{"formula": "wurtzite InN", "sg": "P63mc", "case": "Ba_In", "xc": "DD-RSH-CAM", "remark": "this charge state isn't settled", "nearest-neighbour distance d_NN of Ba (neighbour: N), charge +1 [Å]": 2.47, "off-center displacement of Ba (charge state +1) [Å]": 0.22, "nearest-neighbour distance d_NN of Ba (neighbour: N), charge 0 [Å]": 2.48, "off-center displacement of Ba (charge state 0) [Å]": 0.22}